Ag5(BF4)2F4 (space group P-1) by r2SCAN shifted to the HSE06 gap => calculated absorption onset relative to the band gap 0.03 eV, absorption threshold for vertical transitions at α = 10 μm⁻¹ 2.23 eV, direct absorption coefficient at 589 nm 0.00 per μm, maximum theoretical PV efficiency for a 0.5-micrometer-thick absorber (direct absorption only) 17.0 %
KFeRhCl6 (space group P312) by r2SCAN+U+rVV10 shifted to the HSE06 gap => calculated absorption onset relative to the band gap 0.03 eV, absorption threshold for vertical transitions at α = 10 μm⁻¹ 3.12 eV, direct absorption coefficient at 589 nm 0.00 per μm, maximum theoretical PV efficiency for a 0.5-micrometer-thick absorber (direct absorption only) 8.4 %
KLiMnBr6 (space group P312, No. 149) by r2SCAN+U+rVV10 shifted to the HSE06 gap => calculated absorption onset relative to the band gap 0.19 eV, absorption threshold for vertical transitions at α = 10 μm⁻¹ 1.55 eV, direct absorption coefficient at 589 nm 20 per μm, maximum theoretical PV efficiency for a 0.5-micrometer-thick absorber (direct absorption only) 27.3 %
PbPd2Pa2S6 (space group P-1, No. 2) by r2SCAN shifted to the HSE06 gap => calculated absorption onset relative to the band gap 0.11 eV, absorption threshold for vertical transitions at α = 10 μm⁻¹ 1.76 eV, direct absorption coefficient at 589 nm 37 per μm, maximum theoretical PV efficiency for a 0.5-micrometer-thick absorber (direct absorption only) 27.0 %